Calculated properties

hybrid DFT (HSE06) run on Ni2NbSi2 in I4/mmm finished: DOS within ~0.2 eV of E_F = 0.275 states/eV per atom
DFT (r2SCAN) run on CuBa2P2 in Cmc2_1, +3% shear strain between [100] and [001] finished: DOS within ~0.2 eV of E_F = 0.586 states/eV per atom, E_strain = 1.409 meV/atom, shear stress τ = 0.506 GPa
DFT-LDA run on HfTl2MgTe4 in P4/nbm finished: effective mass of electrons = 0.39 m₀
DFT (PBEsol) run on GaNiCo2 in P4/mmm, spins parallel finished: lattice constant a = 3.466 Å, length of lattice vector c = 3.677 Å, ρ_calc = 9.257 g/cm^3, average nearest-neighbor distance = 2.451 Å
DFT (PBEsol) run on Al3InPSb3 in Pmm2 finished: lowest zone-centre optic mode frequency (negative when imaginary) = 39.19 1/cm
PET-OMat-S (machine-learned potential) run on Fe2SmC2 in I4/mmm finished: lowest zone-centre optic mode frequency (negative when imaginary) = 102.4 1/cm
SCAN0 run on C18H4Cl4N4S4 in P-1 finished: calculated smallest valence-to-conduction band gap at the same k-point = 2.885 eV
DFT (r2SCAN) run on LiCdAlTe3 in Cm finished: calculated smallest valence-to-conduction band gap at the same k-point = 1.824 eV
hybrid DFT (HSE06) run on Cu4W in R-3m finished: calculated electronic band gap = 0.00 eV
DFT (r2SCAN) run on full-Heusler SnCo2Mn, +3% uniaxial strain along [110] finished: DOS within ~0.2 eV of E_F = 0.476 states/eV per atom, Fermi velocity averaged over the Fermi surface = 4.560 10⁵ m/s, spin polarization around the Fermi energy = 7.97 %, maximum site-projected spin moment = 3.491 μ_B, m_L (most magnetic element) = 0.020 μ_B, E_strain = 8.557 meV/atom [lab value: unstrained SnCo2Mn (L2_1, Fm-3m): ordered moment = 4 μB (for Mn)]
PET-OMat-S (machine-learned potential) run on Cu4Co3Ti3 in P3m1 finished: cell volume per atom = 12.9 Å³ per atom
DFT (r2SCAN) run on Hf3Pb2CaO9 in Cmmm finished: effective mass of electrons = 0.58 m₀